Computed values

MoSnS4, nanosheet by PBEsol+DMFT → calculated VBM–CBM gap 0.00 eV
W4Pd in Fmmm by MACE-MPA-0 (machine-learned potential) → V/N 15.7 Å^3/atom
ZnKP in P-6m2, on the lattice of RbZnP by BEEF-vdW → calculated smallest valence-to-conduction band gap at the same k-point 0.502 eV
Na2BaMnP2O8 in P-3m1 by r2SCAN meta-GGA → formation energy -2.67 eV per atom
HgK2SiSSe3 in Cm by HSE06 hybrid DFT → formation energy -0.84 eV per atom
GaAlPSb in P3m1, +2.25% shear strain between [0001] and [11-20] by DFT-LDA (remark: without LO-TO splitting) → ω_max(Γ) 423 cm-1
Nb2CSe2 in R-3m, started as R-3m by vdW-DF3-opt2 → formation energy -0.86 eV per atom
Ba2InGaO5 in Cm, +1% biaxial strain in the (001) plane, other dimensions held by r2SCAN meta-GGA → calculated smallest valence-to-conduction band gap at the same k-point 2.638 eV
C40 Al2W, at 4 GPa by r2SCAN meta-GGA → V/N 14.8 Å^3/atom
GaAlLi2K4P4 in I222, +1.5% biaxial strain in the (001) plane, other dimensions held by HSE06 hybrid DFT → mean nearest-neighbor separation 2.759 Å, shortest Ga–neighbor distance in the first coordination shell 2.449 Å, longest Ga bond length in the first coordination shell 2.449 Å
InSnSb in F-43m by sX-LDA → calculated VBM–CBM gap 0.00 eV
MnFe4Pd2Ni in P4/mmm by PET-OMat-S (machine-learned potential) → C44 112.0 GPa, Poisson's ratio (Hill) 0.288, polycrystalline P-wave velocity 5.741 km/s, aggregate shear-wave velocity V_S 3.133 km/s, Debye temperature derived from elastic moduli 448.3 K
TlTaF8 in Amm2 by G0W0+BSE → E_b^exc of the direct-exciton ground state 1.163 eV, reflectance at 589 nm 7.041 %, real part of the complex refractive index at 589 nm 1.722
AgYBaSe3 in Cmcm by evGW0@r2SCAN → calculated VBM–CBM gap 2.39 eV
LiGe2P3 in Cc by PET-MAD-S 1.6 (machine-learned potential) → lowest zone-centre optic mode frequency (negative when imaginary) 71.46 cm-1
Ru8Ge in I4/mmm by r2SCAN meta-GGA → electronic density of states near the Fermi level (within about 0.2 eV) 0.836 states/eV per atom